Computed values

Si-site V at the Si core of the 90° Lomer dislocation in SiC (space group #216) (Burgers vector 1/2⟨110⟩, line along ⟨110⟩, glide plane (001), core structure: 5/7 ring, one defect per 12.3 Å of line) was studied in HSE06 on r2SCAN geometries (remark: the same calculation in r2SCAN missed its lab check in Si; the crystal between the cell's cores is strongly sheared), where its E_b to the dislocation (E_b > 0 attractive), E_F at midgap, q_core = 0, q_bulk = +1 equals 1.01 eV, its E_b to the dislocation (q = +1, E_b > 0 attractive) equals 0.61 eV and its E_b to the dislocation (q = 0, E_b > 0 attractive) equals 1.05 eV. Interstitial Pt at the perfect 60° dislocation in Si (space group Fd-3m) (Burgers vector 1/2⟨110⟩, line along ⟨110⟩, glide plane (111), core structure: glide set, with a 5/7 ring and its core atoms paired along the line, one defect per 15.4 Å of line) was studied in r²SCAN (remark: this method missed its lab check; the clean dislocation would itself be charged), where its E_b to the dislocation (q = 0, E_b > 0 attractive) equals 1.46 eV. Within HSE06 on r2SCAN geometries, tin on the gallium sublattice at the As-core 30° Shockley partial dislocation in GaAs (space group #216) (Burgers vector 1/6⟨112⟩, line along ⟨110⟩, glide plane (111), core structure: glide set, with its core atoms paired along the line, one defect per 16.0 Å of line) (remark: the same calculation in r2SCAN missed its lab check in Si; the core shifts or is rebuilt, so it depends on the defects' spacing; includes the potential of a charged line, which depends on the cell) is found to have an E_b to the dislocation (E_b > 0 attractive), E_F at midgap, q_core = -1, q_bulk = +1 of 0.01 eV and an E_b to the dislocation (q = +1, E_b > 0 attractive) of -0.02 eV.